DFT results

1. PbSi3C2Ge2 in P3m1, No. 156, at 4 GPa: rev-vdW-DF2 change in volume -4.539 %